According to GGA-PBEsol, a Nb_Mo center (site 2 of 2) in Ba3MoO6 (R-3) (1 in 4) has a theoretical maximum gap around the Fermi energy of 2.515 eV and a theoretical HOMO-LUMO gap of 0.000 eV.
At the r²SCAN level, the (010) surface of Ba5Bi2O2 (C2/m) (5.5 Å film) shows a surface energy σ of 0.41 J m⁻².
At the GGA-PBEsol level, a Bi_Sb center in Ca6PdSb2 (P-62m) (1 in 6) shows a substitution energy E_sub of 0.32 eV.
At the GGA-PBEsol level, a neutral V_Sr center in ordered Sr0.5Ca0.5Ga2 (F-43m) (48-atom cell) (remark: doubtful) shows an electronic density of states near the Fermi level (within about 0.4 eV) of 0.542 states/eV per atom.